First-principles data

NbTiC (R3m) was studied in SCAN, where its volume per atom equals 13.7 Å³ per atom.

Pt2VTa (P4/mmm) was studied in r2SCAN+SOC, where its DOS near EF (about ±0.4 eV) equals 0.673 states/eV per atom and its formation energy referenced to the P4/mmm phases of VPt and TaPt equals -12.73 meV/atom.

TaSc2Mg (Cmmm) was studied in PET-MAD-S 1.6 (machine-learned potential), where its bulk modulus B0 equals 58 GPa.

Within N12-SX, ordered Sb2S1.5Se0.5Te (R3m) (sheared by +5.4% between the [11-20] and [1-100] axes) is found to have a theoretical band gap Eg of 0.25 eV.